First-principles data

We ran r2SCAN ΔSCF on an O atom (neighbours In at 2.09 Å (which has 5 O), Zn at 2.15 Å (4 O), Zn at 2.16 Å (5 O), In at 2.26 Å (6 O)) in a-InGaZnO (In:Ga:Zn = 5:1:6) (defect-free, melt-quenched sample 5) (remark: not checked against measurements; a learned potential made the glass) and found that its O 1s XPS binding energy shift vs. the mean over O atoms in the defect-free film is 0.02 eV.

We ran PBEsol ΔSCF on HSE06 geometries on an O atom (bonded to 3 Al at 1.72 to 1.82 Å; 2.3 Å from the defect's centre; 2.6 Å into the amorphous Al2O3 from the interface) at an O vacancy (charge 0; 4.2 Å into the amorphous Al2O3 from the interface) in a stack of amorphous Al2O3 with an amorphous ZrO2 overlayer (remark: atoms' shifts narrowly missed their lab check; one small model of the interface) and found that its ΔEB(O 1s) relative to the same atom in the defect-free system is 0.02 eV, its initial-state O 1s binding energy shift relative to the same atom in the defect-free structure is 0.26 eV and its contribution of final-state screening to the oxygen 1s XPS shift compared with the same atom without the defect is -0.24 eV.

We ran PBEsol ΔSCF on HSE06 geometries on an O atom (bonded to 3 Hf at 2.05 to 2.14 Å; 3.0 Å from the defect's centre; 1.5 Å into the amorphous HfO2 from the interface at the N face (000-1) of GaN) at an N dangling bond (backed by three Ga) (charge -1; 1.1 Å into the GaN from the interface at the N face (000-1) of GaN) in a stack of HfO2 on (0001)-oriented GaN (remark: atoms' shifts narrowly missed their lab check; one small model of the interface) and found that its O 1s binding energy shift relative to the average inside the defect-free amorphous HfO2 is -0.45 eV, its O 1s ΔBE (initial-state part, ref. mean BE inside a-HfO2 without the defect) is -0.34 eV and its O 1s CLS, screening part (ref. mean line inside defect-free a-HfO2) is -0.11 eV.

When the O atom (of those within 4 Å) whose 1s level changes most at an O vacancy holding two H (charge 0) in a-InGaZnO (In:Ga:Zn = 2:1:1) is calculated with LAK ΔSCF on r2SCAN geometries (remark: not checked against measurements; a learned potential made the glass; some sites include a lasting rearrangement of the glass), the mean O 1s core-level binding-energy shift over 8 sites (relative to the O mean in the defect-free film) is 0.01 eV, the minimum ΔEB(O 1s) over 8 sites, referenced to the mean for O in the defect-free film is -0.54 eV, the Eb(O 1s, highest of 8 sites) − Eb(O 1s, defect-free film mean) is 0.63 eV and the intersite spread in the chemical shift of the O 1s photoelectron binding energy (1σ, 8 sites) is 0.37 eV.

We ran HSE06 ΔSCF on r2SCAN geometries on an O atom (neighbours Ga at 1.82 Å (which has 4 O), Ga at 1.91 Å (5 O), In at 2.17 Å (6 O)) in a-InGaZnO (In:Ga:Zn = 2:3:1) (defect-free, melt-quenched sample 6) (remark: not checked against measurements; a learned potential made the glass) and found that its O 1s XPS binding energy shift vs. the mean over O atoms in the defect-free film is -0.45 eV.

We ran r2SCAN ΔSCF on HSE06 geometries on an O atom (bonded to 2 Si at 1.62 to 1.66 Å with an angle of 118°; 5.2 Å from the defect's centre; 1.2 Å into the amorphous SiO2 from the interface) at an O vacancy (charge -1; spin moment 1 μB; 2.5 Å into the monoclinic HfO2 from the interface) in a stack of monoclinic HfO2(001)/amorphous SiO2 stack (remark: atoms' shifts narrowly missed their lab check; one small model of the interface; the mean of any spin-split line; includes this model's interface dipole) and found that its O 1s XPS chemical shift from the mean line inside the monoclinic HfO2 layer of the defect-free stack is 1.09 eV.

We ran r2SCAN ΔSCF on HSE06 geometries on an O atom (bonded to 3 Hf at 2.07 to 2.20 Å and 1 In at 2.45 Å; 2.5 Å from the defect's centre; 0.6 Å into the amorphous HfO2 from the interface) at an O vacancy (charge 0; 2.0 Å into the amorphous HfO2 from the interface) in a stack of amorphous InGa3Zn2O8 with an amorphous HfO2 overlayer (remark: atoms' shifts narrowly missed their lab check; one small model of the interface; this charge may be bound only by the small cell) and found that its ΔEB(O 1s) relative to the same atom in the defect-free system is 0.05 eV.

We ran r2SCAN ΔSCF on the Ca-Cu pair (Ca_Hf–Cu_i) in m-HfO2 (charge -3, atom: O with 2 Hf at 2.05 to 2.06 Å, 1 Cu at 2.07 Å, 1 Ca at 2.28 Å and 1 O at 2.51 Å, 2.1 Å from the defect) (remark: such values missed their lab check) and found that its O 1s binding energy shift with respect to the corresponding site in the pristine bulk is -1.35 eV, its ΔEB(O 1s) relative to the perfect-crystal O site average is -1.59 eV, its initial-state component of the oxygen 1s XPS chemical shift, referenced to the same crystallographic site in the defect-free host is -0.96 eV and its final-state contribution to the O 1s core-level shift relative to the same site in the perfect crystal is -0.39 eV.

We ran r2SCAN ΔSCF on an O atom (of a hydroxyl; neighbours Zn at 2.05 Å (which has 5 O), Zn at 2.05 Å (4 O); H at 0.974 Å; 0.97 Å from the defect) at interstitial H (charge -1; as a hydroxyl; nearest metals Zn at 2.5 Å, Zn at 2.7 Å, In at 2.8 Å, In at 2.8 Å and In at 3.0 Å) in amorphous In-Zn oxide (In:Zn = 1:1) (remark: a learned potential made the glass; it may ionize in a larger cell; metals trap two of the electrons, and in HSE06 such forms are almost never as stable as charge +1; without the cell's charged background, about 0.2 eV higher per unit of positive charge) and found that its O 1s XPS binding energy shift vs. the mean over O atoms in the defect-free film is 0.15 eV.

When an added O atom (bonded to 3 Ga at 1.91 Å; 1.2 Å into the GaN from the interface at the N face (000-1) of GaN) at an N dangling bond (backed by three Ga) with O in place of the N (charge 0; 1.2 Å into the GaN from the interface at the N face (000-1) of GaN) in a stack of Al2O3 on GaN(0001) is calculated with r2SCAN ΔSCF on HSE06 geometries (remark: atoms' shifts narrowly missed their lab check; one small model of the interface; the glass has partly ordered; includes this model's interface dipole), the O 1s binding energy shift relative to the average inside the defect-free amorphous Al2O3 is -0.33 eV.

We ran r2SCAN ΔSCF on an O atom (of a hydroxyl; neighbours Ga at 1.87 Å (which has 4 O), Ga at 1.98 Å (5 O); H at 0.983 Å; 0.98 Å from the defect) at interstitial H (charge +1; as a hydroxyl; nearest metals Ga at 2.4 Å, Ga at 2.5 Å, Ga at 2.8 Å, Ga at 3.0 Å and Ga at 3.1 Å) in am-Ga2O3 (remark: a learned potential made the glass; includes a lasting rearrangement of the glass; without the cell's charged background, about 0.2 eV higher per unit of positive charge) and found that its O 1s XPS binding energy shift vs. the mean over O atoms in the defect-free film is 1.15 eV.

We ran LAK ΔSCF on r2SCAN geometries on an O atom (neighbours Ga at 1.94 Å (which has 4 O), Zn at 1.97 Å (4 O), Zn at 2.06 Å (4 O), Zn at 2.13 Å (4 O); 2.93 Å from the defect) at an O vacancy holding one H (charge +1; as H on metal; the missing O was bonded to 1 Ga and 2 Zn; nearest metals Ga at 1.8 Å, Zn at 2.1 Å, Zn at 2.8 Å, Zn at 3.2 Å and Zn at 3.3 Å) in amorphous In-Ga-Zn oxide (In:Ga:Zn = 1:1:4) (remark: not checked against measurements; a learned potential made the glass; without the cell's charged background, about 0.2 eV higher per unit of positive charge) and found that its O 1s XPS binding energy shift vs. the mean over O atoms in the defect-free film is 0.36 eV.